{"formula": "BaWO4", "sg": "P21/m", "case": "(001) surface, 14.6 Å film", "xc": "GGA-PBEsol", "surface energy [J/m2]": 0.31}
{"formula": "fluorite-type PtAl2", "sg": "Fm-3m", "case": "Zn substituting for Al, 1 in 16", "xc": "GGA-PBEsol", "substitution energy E_sub [eV]": 0.86}
{"formula": "B2 TiRu", "sg": "Pm-3m", "case": "Nb substituting for Ru, 1 in 16", "xc": "r2SCAN+D3(BJ)-ATM+SOC", "electronic DOS in a window of about ±0.4 eV centered on the Fermi energy [states/eV per atom]": 0.414}
{"formula": "InBi", "sg": "P4/nmm", "case": "Re substituting for In, 25% Re", "xc": "optPBE-vdW", "electronic DOS in a window of about ±0.4 eV centered on the Fermi energy [states/eV per atom]": 0.616}